Calculated properties

Ca-Mg-Cu compound Ca3MgCu3 in Cmcm, No. 63 | DFT (r2SCAN) (remark: metallic, and in good metals electrons carry most of the heat) | ratio of bulk modulus to shear modulus: 2.43 | speed of longitudinal sound waves: 4.33 km/s | transverse sound velocity: 2.24 km/s | average sound speed v_avg: 2.50 km/s | characteristic Debye temperature Θ: 261 K | minimum lattice thermal conductivity κ_min: 0.60 W/m-K